Within PBE+D3(BJ), a two-dimensional (2D) nanosheet of ordered In<sub>0.5</sub>Ga<sub>0.5</sub>S<sub>0.5</sub>Se<sub>0.5</sub> in R3m, rhombohedral (1 monolayer) is found to have a hole mass (harmonic mean over directions) of 0.289 m_e.